First-principles data

Calculations on Ag₅Ir₅YNa (Cmm2) (at 6 GPa) with DFT-PBEsol yield a lattice constant a of 5.247 Å, a lattice constant b of 9.215 Å, a lattice constant c of 8.706 Å, a density of 12.72 g/cm³, a mean distance to the nearest neighbour of 2.618 Å and a shortest distance from Na to its first shell of neighbours of 2.746 Å.